Calculated properties

compound	space group	case	method	remark	result
wurtzite BeO	P63mc	Si on Be's site, charge +2, no free-carrier scattering, 1e20 defects/cm³, averaged over directions	HSE06 (partly with r²SCAN force constants) + T-matrix and Boltzmann transport	the same calculation in r2SCAN missed its lab check on dopants that give free carriers; the defect's scattering is probably a little low	reduction of the lattice thermal conductivity at 300 K 47 %; added thermal resistivity at 300 K 2.3 m K/kW
two-dimensional GeSe monolayer with the SnS-type lattice	-	at +4% strain along the zigzag axis with the other axis held, uniform polarization reversal at fixed lattice	HSE06 on r²SCAN+rVV10 geometries	not checked against measurements; not at this method's own saddle	switching barrier 330.20 meV per 4-atom cell
rs-Al₀.₇₅Sc₀.₂₅N with 25 cation% Ga	-	fully relaxed, single Al₂₄Sc₁₂Ga₁₂N₄₈ SQS	HSE06 on r²SCAN+rVV10 geometries	this method missed its lab check	theoretical band gap (counting any defect levels) 3.26 eV
gaseous PbF2⁺	-	doublet, cation of: lead difluoride	ωB97X-D3(BJ)	-	harmonic wavenumber (mode 1 of 3 in ascending order) 87 cm-1; harmonic wavenumber (mode 2 of 3 in ascending order) 494 cm-1; harmonic wavenumber (mode 3 of 3 in ascending order) 514 cm-1